Relaxed structures from a DFT study of an N dangling bond (backed by two Si) near the interface of Si3N4 on GaN(1-100)

They can include metastable forms and reference structures, such as a clean host or a free molecule. Learned potentials proposed many of the starting structures, and made any amorphous part.

A reaction's end (Ga80H19N150Si50, net moment 1 μB), relaxed in r2SCAN:
299
Lattice="12.7344 0 0 0 10.3688 0 -0.7444 -0.0573 24.4299" pbc="T T T"
H 7.706 9.909 0
Ga 4.682 2.421 0.456
Ga 10.938 2.44 0.529
Ga 7.783 2.59 0.456
N 4.553 4.465 0.536
N 1.419 9.603 0.62
Ga 1.461 2.524 0.664
N 1.287 4.57 0.704
N 7.688 4.604 0.707
N 10.84 9.687 0.696
N 10.823 4.457 0.758
Ga 1.271 7.683 0.917
Ga 4.55 7.747 0.933
Ga 10.831 7.724 0.938
N 4.732 9.688 0.858
Ga 7.709 7.712 0.968
N 7.766 9.65 0.986
N 9.336 1.948 1.546
Ga 12.536 10.332 1.524
N 3.091 1.927 1.602
N 12.538 1.917 1.56
N 6.251 1.988 1.584
Ga 2.947 5.131 1.583
Ga 3.027 10.336 1.641
Ga 9.352 0.01 1.741
Ga 6.099 5.124 1.692
Ga 9.273 5.134 1.748
Ga 12.438 5.14 1.702
Ga 6.216 0.053 1.799
N 2.909 7.082 1.756
N 6.099 7.06 1.841
N 9.278 7.073 1.883
N 12.41 7.098 1.855
Ga 12.518 2.539 3.439
Ga 3.02 2.557 3.448
Ga 9.336 2.554 3.448
N 2.966 4.511 3.446
N 12.523 9.716 3.426
Ga 6.179 2.569 3.459
N 6.124 4.508 3.516
N 12.487 4.489 3.52
N 2.973 9.696 3.476
N 9.302 4.493 3.555
Ga 2.934 7.733 3.572
Ga 6.125 7.749 3.623
Ga 12.474 7.759 3.626
N 6.164 9.711 3.591
N 9.353 9.712 3.557
Ga 9.307 7.75 3.652
N 1.397 1.93 4.371
N 4.589 1.929 4.413
N 7.758 1.931 4.415
N 10.933 1.924 4.395
Ga 1.368 5.138 4.408
Ga 4.531 5.153 4.434
Ga 1.373 10.346 4.383
Ga 4.549 10.347 4.444
Ga 10.959 10.345 4.427
Ga 10.906 5.14 4.467
Ga 7.712 5.152 4.467
N 1.349 7.096 4.485
N 4.519 7.106 4.497
N 7.708 7.102 4.532
N 10.898 7.095 4.537
Ga 7.76 10.352 4.474
Ga 1.384 2.558 6.237
N 1.372 9.7 6.229
Ga 4.57 2.569 6.263
Ga 7.747 2.565 6.272
Ga 10.932 2.552 6.261
N 1.378 4.51 6.257
N 4.549 4.52 6.275
N 7.72 4.512 6.296
N 10.909 4.501 6.3
Ga 1.361 7.74 6.306
Ga 7.718 7.748 6.345
Ga 10.903 7.738 6.348
Ga 4.537 7.752 6.321
N 4.541 9.707 6.272
N 7.75 9.701 6.288
N 10.949 9.696 6.266
Ga 6.146 -0.015 7.167
N -0.199 1.916 7.188
N 2.971 1.932 7.185
N 6.154 1.939 7.211
N 9.343 1.921 7.196
Ga -0.217 5.133 7.197
Ga 9.309 5.14 7.228
Ga 2.962 5.153 7.207
Ga 6.134 5.159 7.225
N 2.947 7.106 7.224
N 6.122 7.112 7.246
N 9.303 7.092 7.248
N 12.507 7.088 7.221
Ga -0.196 10.331 7.19
Ga 2.947 10.346 7.178
Ga 9.351 10.336 7.175
Ga -0.193 2.533 9.049
Ga 2.98 2.582 9.033
N -0.211 4.484 9.033
Ga -0.245 7.723 9.044
Ga 2.95 7.754 9.046
N -0.184 9.679 9.025
N 2.957 9.71 9.011
N 6.149 9.723 8.977
N 9.342 9.678 8.985
Ga 6.161 2.591 9.067
Ga 9.343 2.55 9.051
N 2.982 4.53 9.053
N 6.142 4.534 9.062
N 9.291 4.497 9.066
Ga 9.282 7.724 9.079
Ga 6.129 7.768 9.076
Ga 4.564 0.032 9.87
Ga 7.754 -0.019 9.873
Ga 10.909 5.092 9.948
N 10.889 7.044 9.938
N 1.35 7.09 9.945
Ga 10.933 10.287 9.91
N 1.417 1.906 9.991
N 7.759 1.943 9.998
N 10.946 1.873 9.968
N 4.552 1.99 10.008
Ga 1.376 5.13 9.963
Ga 4.574 5.174 10.016
Ga 7.707 5.154 10.043
N 4.531 7.126 9.982
N 7.691 7.104 10.038
Ga 1.394 10.321 9.993
N 7.756 9.683 11.64
N 4.613 9.778 11.642
Ga 1.294 7.733 11.749
N 10.946 9.583 11.69
Ga 1.457 2.522 11.834
Ga 10.974 2.455 11.825
N 10.9 4.397 11.752
N 1.405 4.467 11.785
Ga 10.83 7.642 11.759
Ga 4.486 7.821 11.781
Ga 7.798 2.596 11.86
Ga 4.564 2.673 11.872
N 7.658 4.548 11.905
N 4.607 4.619 11.883
Ga 7.648 7.76 11.895
N 1.43 9.69 11.854
Ga 6.223 0.05 12.544
N 6.172 1.971 12.649
N -0.304 6.959 12.63
Ga 9.358 10.145 12.621
N -0.097 1.848 12.75
Ga -0.237 4.959 12.708
N 2.853 7.103 12.705
N 9.382 1.734 12.788
Ga 9.332 4.96 12.786
Ga 2.941 5.169 12.765
N 9.269 6.943 12.767
Ga -0.231 10.244 12.752
Ga 3.136 10.335 12.765
N 5.999 7.371 12.936
N 3.033 1.929 12.978
Ga 6.12 5.301 13.044
H 6.163 2.148 13.656
N 3.839 9.173 14.146
H 11.962 9.891 14.139
Si 2.669 7.986 14.229
N 8.964 9.204 14.211
N -0.315 4.04 14.348
Si -0.298 7.418 14.296
N 9.297 3.885 14.369
N 3.164 4.35 14.417
Si 9.279 7.546 14.444
Si 5.452 8.56 14.36
N 6.368 9.977 14.372
Si 9.58 2.194 14.508
Si -0.107 2.38 14.458
Si 2.911 2.662 14.648
N 1.054 8.451 14.612
N 6.02 5.001 14.993
N 10.883 7.514 14.963
N 11.165 1.778 15.127
Si 7.874 10.047 15.186
N 1.4 2.146 15.394
N 0.291 6.281 15.412
Si 4.476 4.425 15.524
N 8.425 6.328 15.494
H 11.168 0.858 15.555
N 8.577 1.236 15.625
N 2.876 7.151 15.69
N 4.273 2.653 15.805
Si -0.361 4.822 15.848
N 5.572 7.578 15.755
Si 9.179 4.687 15.853
Si 6.763 6.314 16.036
H 10.939 7.293 15.951
Si 1.272 7.44 16.09
H 7.325 3.521 16.446
N 10.777 4.852 16.513
N 7.685 9.048 16.547
Si 4.192 7.118 16.694
H 6.707 8.819 16.696
N 2.228 0.11 16.893
N 8.248 3.567 16.88
N 4.262 5.373 16.986
Si 1.615 1.757 17.139
H 1.586 4.868 17.112
N 0.644 4.506 17.234
Si 8.647 1.891 17.295
Si 4.423 2.24 17.47
N 0.786 8.018 17.562
H 9.905 9.769 17.567
Si 1.03 9.719 17.837
N 6.611 6.259 17.9
Si 8.533 9.469 17.946
N 12.038 9.95 17.934
N 4.781 0.599 18.034
N 2.847 2.521 18.139
Si 10.859 5.343 18.122
N 3.842 8.098 18.085
Si 3.425 9.842 18.107
N 5.623 3.29 18.234
N 7.741 0.671 18.302
N 0.231 2.006 18.267
N 10.098 2.121 18.275
Si 5.37 5.091 18.251
N 10.899 7.037 18.298
Si 12.074 8.214 18.464
Si 11.497 1.051 18.703
Si 0.369 3.707 18.725
H 2.319 6.2 18.85
Si 6.215 0.277 19.027
N 9.329 5.135 18.976
N 8.466 8.082 18.965
N 11.574 4.226 19.243
N 2.069 9.84 19.23
Si 6.865 7.51 19.276
Si 9.959 3.523 19.411
Si 9.538 6.842 19.392
Si 3.411 6.991 19.41
N 6.051 9.006 19.401
N 4.748 5.841 19.708
Si 5.803 2.774 19.903
Si 2.758 2.886 19.861
N 1.57 4.175 19.915
H 7.507 4.367 19.897
N -0.159 8.36 20.076
H 5.314 8.933 20.1
N 11.038 0.453 20.359
N 6.046 1.182 20.51
N 4.316 3.255 20.505
Si 1.47 8.919 20.513
N 6.956 3.851 20.588
N 2.806 7.819 20.814
N 9.445 2.831 20.931
N 2.089 1.818 20.992
H 12.063 3.354 20.958
N 9.979 6.885 21.011
N 6.879 7.217 21.002
H 3.929 10.07 20.982
Si 4.774 4.79 21.117
H 10.69 6.178 21.217
Si 11.866 9.503 21.167
H 2.713 1.09 21.316
H 7.013 6.258 21.288
Si 1.741 4.977 21.469
Si 10.61 1.705 21.555
N -0.648 2.532 21.552
N 0.691 9.777 21.804
Si 8.021 3.237 21.879
N 3.343 5.198 21.884
Si 0.944 2.318 22.154
Si 5.887 1.013 22.299
N 1.15 6.388 22.362
Si 9.784 7.824 22.391
Si 6.936 8.261 22.443
H 11.551 3.894 22.48
Si 2.609 7.447 22.51
N 10.979 9.056 22.539
N 8.512 9.028 22.641
N 1.202 3.915 22.665
N 5.574 4.842 22.692
N 5.747 9.586 22.683
N 7.117 2.106 22.91
N 8.442 4.606 22.86
N 11.441 4.841 22.865
N 2.677 9.175 23.119
N 10.133 1.318 23.196
N 4.43 1.257 23.311
Si 0.319 5.193 23.433
Si 4.066 5.285 23.436
Si 9.829 10.018 23.388
Si 1.202 10.073 23.386
Si 6.986 5.331 23.53
Si 4.178 9.923 23.53
N 1.006 1.382 23.564
Si 9.945 5.156 23.586
N 9.889 6.819 23.739
N 3.737 6.919 23.683
N 6.889 7.028 23.652
H 0.008 6.8 24.098

A reaction's end (Ga80H17N150Si50, net moment 1 μB), relaxed in r2SCAN:
297
Lattice="12.7344 0 0 0 10.3688 0 -0.7444 -0.0573 24.4299" pbc="T T T"
Ga 4.683 2.415 0.461
Ga 10.945 2.437 0.53
Ga 7.784 2.584 0.454
N 4.554 4.462 0.534
N 1.419 9.603 0.617
Ga 1.469 2.521 0.679
N 1.297 4.561 0.695
N 7.689 4.601 0.702
N 10.843 9.684 0.692
N 10.83 4.452 0.753
Ga 1.278 7.684 0.91
Ga 10.837 7.718 0.93
Ga 4.548 7.751 0.94
N 4.728 9.688 0.857
Ga 7.71 7.71 0.965
N 7.766 9.649 0.981
N 9.341 1.945 1.542
Ga 12.54 10.328 1.522
N 3.098 1.926 1.616
N 12.542 1.914 1.563
N 6.255 1.988 1.588
Ga 2.952 5.13 1.583
Ga 3.027 10.335 1.642
Ga 9.354 0.007 1.736
Ga 6.102 5.123 1.691
Ga 9.277 5.131 1.741
Ga 12.446 5.137 1.695
Ga 6.215 0.051 1.794
N 2.91 7.08 1.761
N 6.102 7.059 1.841
N 12.416 7.095 1.85
N 9.282 7.071 1.876
Ga 12.52 2.537 3.44
Ga 9.339 2.552 3.444
N 2.969 4.51 3.447
N 12.525 9.714 3.425
Ga 3.024 2.557 3.456
Ga 6.182 2.568 3.46
N 6.126 4.507 3.515
N 9.305 4.492 3.55
N 12.492 4.489 3.515
N 2.974 9.695 3.478
Ga 2.935 7.732 3.574
Ga 6.128 7.748 3.622
Ga 9.31 7.748 3.646
Ga 12.477 7.756 3.621
N 6.165 9.71 3.589
N 9.354 9.71 3.553
N 1.398 1.929 4.374
N 4.593 1.928 4.418
N 7.762 1.93 4.414
N 10.935 1.923 4.395
Ga 1.37 5.138 4.408
Ga 4.534 5.153 4.434
Ga 1.374 10.345 4.383
Ga 4.551 10.347 4.444
Ga 10.961 10.344 4.424
Ga 10.909 5.14 4.461
Ga 7.715 5.152 4.464
N 1.35 7.095 4.486
N 4.522 7.106 4.498
N 7.712 7.102 4.529
N 10.901 7.094 4.534
Ga 7.762 10.351 4.471
Ga 1.385 2.558 6.238
N 1.373 9.7 6.23
Ga 4.573 2.57 6.265
Ga 7.75 2.565 6.271
Ga 10.933 2.552 6.259
N 1.379 4.51 6.257
N 4.551 4.52 6.275
N 7.721 4.512 6.293
N 10.911 4.501 6.296
Ga 1.361 7.741 6.306
Ga 7.72 7.748 6.342
Ga 10.905 7.738 6.344
Ga 4.539 7.752 6.32
N 4.543 9.707 6.272
N 7.751 9.702 6.286
N 10.95 9.696 6.264
Ga 6.148 -0.015 7.166
N -0.199 1.916 7.188
N 2.973 1.933 7.186
N 6.157 1.94 7.212
N 9.345 1.921 7.196
Ga -0.216 5.134 7.196
Ga 9.311 5.14 7.225
Ga 2.963 5.154 7.206
Ga 6.136 5.159 7.223
N 2.948 7.107 7.223
N 6.125 7.113 7.245
N 9.305 7.093 7.246
N 12.508 7.089 7.22
Ga -0.196 10.332 7.189
Ga 2.948 10.347 7.178
Ga 9.353 10.337 7.174
Ga -0.194 2.535 9.049
Ga 2.981 2.583 9.033
Ga 9.344 2.552 9.05
N -0.212 4.485 9.032
Ga -0.245 7.724 9.043
Ga 2.95 7.756 9.045
N -0.184 9.68 9.026
N 2.957 9.711 9.01
N 6.15 9.725 8.977
N 9.343 9.68 8.984
Ga 6.162 2.593 9.067
N 2.982 4.532 9.052
N 6.143 4.535 9.062
N 9.291 4.499 9.064
Ga 9.283 7.726 9.077
Ga 6.13 7.77 9.075
Ga 4.565 0.034 9.869
Ga 7.755 -0.017 9.873
Ga 10.909 5.094 9.947
N 10.888 7.047 9.937
N 1.35 7.092 9.944
Ga 10.933 10.289 9.91
N 1.417 1.909 9.99
N 7.76 1.945 9.998
N 10.946 1.875 9.969
N 4.553 1.993 10.008
Ga 1.376 5.133 9.961
Ga 4.574 5.176 10.014
Ga 7.708 5.156 10.042
N 4.532 7.128 9.981
N 7.692 7.106 10.038
Ga 1.395 10.323 9.992
N 7.757 9.686 11.641
N 4.613 9.781 11.641
Ga 1.293 7.737 11.747
N 10.944 9.587 11.691
Ga 1.457 2.525 11.833
Ga 10.972 2.458 11.825
N 10.897 4.401 11.751
N 1.404 4.47 11.784
Ga 10.829 7.645 11.759
Ga 4.486 7.824 11.78
Ga 7.798 2.6 11.86
Ga 4.564 2.676 11.87
N 4.606 4.622 11.882
N 7.657 4.551 11.905
Ga 7.648 7.763 11.894
N 1.429 9.694 11.854
Ga 6.223 0.053 12.543
N 6.172 1.974 12.649
N -0.305 6.963 12.629
Ga 9.357 10.148 12.623
N -0.099 1.852 12.748
Ga -0.239 4.964 12.704
N 2.852 7.106 12.702
Ga 3.136 -0.03 12.764
N 9.381 1.738 12.791
Ga 9.331 4.964 12.787
Ga 2.94 5.172 12.763
N 9.268 6.947 12.768
Ga -0.232 10.248 12.751
N 5.999 7.374 12.935
N 3.033 1.932 12.977
Ga 6.119 5.305 13.043
H 6.163 2.151 13.656
N 3.838 9.176 14.145
H 11.963 9.899 14.14
Si 2.668 7.99 14.226
N 8.962 9.21 14.215
N -0.321 4.045 14.344
Si -0.299 7.423 14.295
N 9.293 3.89 14.373
N 3.163 4.354 14.415
Si 9.277 7.551 14.445
Si 5.451 8.564 14.358
N 6.366 9.981 14.371
Si 9.577 2.199 14.511
Si -0.11 2.385 14.455
Si 2.91 2.667 14.647
N 1.054 8.455 14.61
N 6.018 5.005 14.992
N 10.882 7.52 14.962
N 11.164 1.784 15.128
Si 7.871 10.053 15.189
N 1.397 2.152 15.391
N 0.289 6.286 15.41
Si 4.473 4.431 15.523
N 8.423 6.335 15.497
H 11.167 0.864 15.555
N 8.575 1.242 15.63
N 2.875 7.152 15.686
N 4.272 2.66 15.807
Si -0.366 4.828 15.842
N 5.571 7.583 15.754
Si 9.175 4.693 15.857
Si 6.761 6.319 16.037
H 10.939 7.308 15.951
Si 1.272 7.443 16.088
H 7.325 3.519 16.43
N 10.774 4.859 16.514
N 7.679 9.059 16.552
Si 4.19 7.124 16.691
H 6.702 8.825 16.697
N 2.226 0.112 16.881
N 8.239 3.573 16.882
N 4.26 5.379 16.986
Si 1.611 1.757 17.132
H 1.585 4.863 17.096
N 0.643 4.505 17.221
Si 8.642 1.897 17.301
Si 4.421 2.243 17.47
N 0.791 8.02 17.564
H 9.901 9.778 17.574
Si 1.035 9.721 17.835
N 6.607 6.264 17.9
N 12.042 9.952 17.933
N 4.784 0.603 18.023
Si 8.529 9.477 17.951
N 2.841 2.516 18.133
Si 10.861 5.35 18.123
N 3.84 8.11 18.077
Si 3.427 9.854 18.097
N 7.737 0.677 18.314
N 0.236 2.008 18.279
N 10.098 2.128 18.276
N 5.598 3.296 18.262
Si 5.365 5.097 18.252
N 10.905 7.044 18.305
Si 12.085 8.216 18.475
Si 11.494 1.051 18.702
Si 0.372 3.718 18.717
H 2.318 6.219 18.855
Si 6.205 0.281 19.034
N 9.332 5.138 18.975
N 8.461 8.085 18.964
N 11.58 4.234 19.243
N 2.077 9.869 19.222
Si 6.859 7.515 19.277
Si 9.969 3.53 19.416
Si 9.536 6.847 19.389
Si 3.408 7.016 19.41
N 6.039 9.01 19.415
N 4.744 5.853 19.703
Si 2.747 2.874 19.85
Si 5.772 2.769 19.929
N 1.583 4.197 19.887
H 7.495 4.338 19.885
N -0.136 8.373 20.081
H 5.326 8.938 20.137
N 11.028 0.446 20.351
N 6.002 1.176 20.515
N 4.28 3.271 20.536
Si 1.495 8.97 20.525
N 6.956 3.828 20.59
N 2.82 7.854 20.813
N 9.474 2.841 20.944
N 2.186 1.744 21.01
H -0.603 3.32 20.953
N 9.978 6.886 21.008
N 6.879 7.214 21.002
Si 4.762 4.821 21.118
H 10.694 6.181 21.207
Si 11.868 9.504 21.164
H 7.065 6.262 21.282
Si 1.743 4.987 21.443
N -0.584 2.482 21.523
Si 10.636 1.701 21.552
N 0.683 9.828 21.798
Si 8.029 3.227 21.88
N 3.339 5.265 21.876
Si 1.006 2.288 22.157
Si 5.875 1.006 22.304
N 1.138 6.383 22.345
Si 9.785 7.821 22.39
Si 6.93 8.262 22.442
H 11.565 3.865 22.475
Si 2.62 7.431 22.497
N 10.982 9.052 22.534
N 1.246 3.9 22.643
N 8.513 9.025 22.644
N 5.567 4.842 22.689
N 5.729 9.579 22.666
N 7.12 2.096 22.906
N 8.444 4.601 22.856
N 11.456 4.808 22.86
N 2.671 9.163 23.116
N 10.154 1.317 23.193
N 4.436 1.255 23.325
Si 0.339 5.171 23.421
Si 4.064 5.291 23.441
Si 9.835 10.017 23.386
Si 1.218 10.081 23.382
Si 6.985 5.327 23.526
Si 4.165 9.921 23.524
N 1.04 1.389 23.587
Si 9.955 5.144 23.577
N 6.892 7.025 23.648
N 9.908 6.808 23.73
N 3.735 6.92 23.695
H 0.03 6.785 24.096
H 6.963 9.851 24.426

A reaction's end (Ga80H19N150Si50, net moment 1 μB), relaxed in HSE06:
299
Lattice="12.7344 0 0 0 10.3688 0 -0.7444 -0.0573 24.4299" pbc="T T T"
H 7.699 9.904 -0.001
Ga 4.689 2.419 0.464
Ga 10.941 2.438 0.531
Ga 7.785 2.595 0.46
N 4.558 4.468 0.536
N 1.421 9.61 0.617
Ga 1.47 2.522 0.673
N 1.298 4.568 0.696
N 7.692 4.61 0.704
N 10.844 9.691 0.691
N 10.83 4.457 0.753
Ga 1.279 7.688 0.91
Ga 10.837 7.724 0.929
Ga 4.55 7.754 0.93
N 4.731 9.694 0.858
Ga 7.712 7.712 0.965
N 7.767 9.651 0.984
N 9.34 1.95 1.546
Ga 12.54 10.333 1.521
N 3.097 1.93 1.61
N 12.543 1.919 1.559
N 6.258 1.993 1.591
Ga 2.955 5.136 1.582
Ga 3.028 10.338 1.639
Ga 9.353 0.011 1.736
Ga 6.104 5.13 1.69
Ga 9.28 5.139 1.741
Ga 12.445 5.144 1.693
Ga 6.219 0.055 1.795
N 2.912 7.086 1.757
N 6.101 7.065 1.839
N 12.416 7.102 1.849
N 9.284 7.077 1.877
Ga 12.522 2.541 3.438
Ga 9.34 2.557 3.447
N 2.97 4.515 3.445
N 12.526 9.72 3.425
Ga 3.023 2.56 3.453
Ga 6.183 2.573 3.462
N 6.128 4.513 3.514
N 9.306 4.497 3.549
N 12.493 4.494 3.513
N 2.976 9.7 3.476
Ga 2.937 7.736 3.572
Ga 6.128 7.753 3.621
Ga 9.312 7.753 3.647
Ga 12.478 7.76 3.62
N 6.166 9.716 3.589
N 9.356 9.716 3.554
N 1.399 1.933 4.373
N 4.592 1.933 4.416
N 7.763 1.935 4.416
N 10.937 1.928 4.395
Ga 1.371 5.141 4.407
Ga 4.535 5.157 4.434
Ga 1.376 10.348 4.383
Ga 10.962 10.348 4.425
Ga 4.552 10.35 4.444
Ga 10.911 5.143 4.462
Ga 7.717 5.155 4.464
N 1.352 7.1 4.484
N 4.523 7.11 4.497
N 7.713 7.106 4.529
N 10.902 7.099 4.534
Ga 7.762 10.354 4.472
Ga 1.386 2.56 6.238
N 1.375 9.703 6.231
Ga 4.573 2.572 6.265
Ga 7.75 2.568 6.272
Ga 10.935 2.555 6.26
N 1.38 4.513 6.257
N 4.552 4.524 6.275
N 7.723 4.516 6.294
N 10.912 4.505 6.297
Ga 1.363 7.743 6.305
Ga 10.907 7.74 6.345
Ga 4.54 7.754 6.321
Ga 7.721 7.75 6.343
N 4.544 9.711 6.272
N 7.752 9.706 6.287
N 10.952 9.699 6.265
Ga 6.148 -0.013 7.167
N -0.197 1.92 7.189
N 2.973 1.936 7.188
N 6.157 1.943 7.212
N 9.346 1.924 7.196
Ga -0.215 5.136 7.197
Ga 9.313 5.142 7.226
Ga 2.964 5.156 7.206
Ga 6.137 5.161 7.224
N 2.95 7.11 7.224
N 6.126 7.116 7.246
N 9.307 7.096 7.247
N 12.51 7.092 7.221
Ga -0.194 10.333 7.19
Ga 2.95 10.348 7.179
Ga 9.354 10.338 7.175
Ga 2.981 2.584 9.036
N -0.21 4.487 9.034
Ga -0.242 7.725 9.045
Ga 2.952 7.756 9.048
N -0.182 9.682 9.026
N 2.959 9.713 9.011
N 6.151 9.726 8.978
N 9.344 9.681 8.985
Ga -0.192 2.535 9.05
Ga 6.162 2.593 9.068
Ga 9.346 2.553 9.051
N 2.983 4.533 9.054
N 6.144 4.537 9.063
N 9.293 4.501 9.065
Ga 9.285 7.726 9.078
Ga 6.131 7.77 9.077
Ga 4.566 0.033 9.872
Ga 7.756 -0.017 9.873
Ga 10.91 5.095 9.949
N 10.89 7.049 9.94
N 1.351 7.094 9.949
Ga 10.935 10.29 9.91
N 1.418 1.91 9.994
N 7.761 1.947 9.998
N 10.948 1.877 9.97
N 4.553 1.993 10.01
Ga 1.378 5.133 9.963
Ga 4.575 5.176 10.017
Ga 7.708 5.156 10.044
N 4.533 7.129 9.985
N 7.693 7.108 10.04
Ga 1.397 10.323 9.993
N 7.758 9.686 11.64
N 4.614 9.781 11.644
N 10.946 9.588 11.691
Ga 1.459 2.525 11.839
Ga 10.973 2.459 11.827
N 10.899 4.401 11.752
N 1.406 4.469 11.787
Ga 10.831 7.645 11.763
Ga 1.297 7.736 11.754
Ga 4.485 7.824 11.786
Ga 7.797 2.597 11.86
Ga 4.566 2.672 11.875
N 7.657 4.55 11.908
N 4.609 4.619 11.884
Ga 7.651 7.764 11.897
N 1.433 9.693 11.855
Ga 6.225 0.047 12.544
N 6.173 1.968 12.648
N -0.303 6.963 12.63
Ga 9.359 10.148 12.621
Ga -0.237 4.963 12.706
N 2.855 7.101 12.706
Ga -0.229 10.247 12.748
N 9.382 1.739 12.789
N -0.097 1.852 12.752
Ga 9.331 4.961 12.788
Ga 2.944 5.167 12.765
N 9.268 6.944 12.767
Ga 3.137 10.335 12.768
N 6.001 7.373 12.937
N 3.033 1.931 12.985
Ga 6.119 5.303 13.045
H 6.166 2.144 13.652
N 3.844 9.166 14.138
H 11.97 9.878 14.141
Si 2.673 7.982 14.23
N 8.964 9.2 14.206
N -0.323 4.046 14.346
Si -0.298 7.421 14.295
N 9.295 3.885 14.371
N 3.171 4.351 14.417
Si 9.276 7.544 14.444
Si 5.456 8.556 14.354
N 6.373 9.971 14.371
Si 9.581 2.196 14.508
Si -0.109 2.387 14.456
N 1.058 8.446 14.611
Si 2.91 2.67 14.655
N 6.016 5.005 14.995
N 10.881 7.508 14.96
N 11.165 1.779 15.12
Si 7.879 10.043 15.184
N 1.394 2.157 15.396
N 0.288 6.285 15.414
H 11.169 0.859 15.54
Si 4.474 4.433 15.532
N 8.416 6.325 15.491
N 8.584 1.233 15.624
N 2.876 7.157 15.697
N 4.266 2.665 15.819
Si -0.374 4.827 15.844
N 5.572 7.584 15.757
Si 9.17 4.687 15.854
H 10.94 7.282 15.945
Si 6.754 6.314 16.038
Si 1.27 7.444 16.09
H 7.321 3.52 16.45
N 10.767 4.86 16.512
N 7.694 9.044 16.542
Si 4.194 7.13 16.701
H 6.718 8.803 16.68
N 2.217 0.125 16.898
N 8.244 3.562 16.878
N 4.265 5.385 16.989
Si 1.604 1.767 17.138
H 1.564 4.869 17.108
N 0.627 4.501 17.225
Si 8.647 1.887 17.291
Si 4.409 2.253 17.484
N 0.77 8.028 17.554
H 9.9 9.787 17.587
Si 1.017 9.724 17.833
N 6.602 6.27 17.903
Si 8.524 9.475 17.947
N 12.027 9.956 17.937
N 4.764 0.622 18.058
N 2.828 2.538 18.135
Si 10.854 5.346 18.122
N 3.839 8.117 18.088
Si 3.41 9.86 18.115
N 7.73 0.676 18.288
N 0.234 2.007 18.29
N 10.092 2.122 18.28
N 5.598 3.304 18.263
Si 5.365 5.102 18.259
N 10.898 7.038 18.309
Si 12.068 8.222 18.47
Si 11.489 1.053 18.71
Si 0.361 3.717 18.722
H 2.329 6.206 18.822
Si 6.21 0.296 19.033
N 9.327 5.136 18.973
N 8.461 8.085 18.964
N 11.567 4.228 19.242
N 2.046 9.846 19.218
Si 6.86 7.524 19.273
Si 9.956 3.525 19.412
Si 9.531 6.844 19.392
Si 3.403 7.003 19.407
N 6.049 9.022 19.391
N 4.742 5.847 19.712
Si 2.739 2.912 19.842
Si 5.78 2.774 19.926
N 1.572 4.222 19.89
H 7.479 4.373 19.906
N -0.161 8.374 20.078
H 5.327 8.938 20.099
N 11.031 0.456 20.359
N 6.072 1.198 20.52
N 4.281 3.254 20.534
Si 1.469 8.937 20.517
N 6.934 3.86 20.602
N 2.784 7.815 20.809
N 9.45 2.839 20.938
H 3.558 0.29 20.951
N 2.122 1.78 20.975
H -0.635 3.335 20.954
N 9.966 6.884 21.012
N 6.867 7.238 21
H 3.985 10.044 20.952
Si 4.77 4.805 21.122
H 10.672 6.175 21.218
Si 11.863 9.51 21.167
H 6.964 6.277 21.289
N -0.614 2.501 21.531
Si 1.743 4.992 21.458
Si 10.616 1.706 21.553
N 0.684 9.796 21.805
Si 8.015 3.238 21.883
N 3.343 5.231 21.884
Si 0.971 2.304 22.16
Si 5.89 1.015 22.312
N 1.148 6.379 22.37
Si 9.777 7.824 22.39
Si 6.933 8.271 22.447
H 11.562 3.89 22.472
Si 2.612 7.438 22.506
N 10.971 9.057 22.53
N 1.226 3.906 22.647
N 5.571 4.849 22.692
N 8.513 9.028 22.651
N 5.749 9.595 22.692
N 7.119 2.112 22.919
N 8.444 4.605 22.861
N 11.453 4.827 22.866
N 2.673 9.157 23.131
N 10.14 1.32 23.193
N 4.443 1.26 23.329
Si 0.334 5.178 23.431
Si 4.067 5.292 23.441
Si 9.831 10.019 23.386
Si 1.219 10.078 23.381
Si 6.989 5.333 23.527
Si 4.173 9.927 23.53
N 1.037 1.388 23.575
Si 9.951 5.152 23.581
N 6.892 7.03 23.647
N 9.898 6.815 23.732
N 3.739 6.921 23.686
H 0.005 6.799 24.094
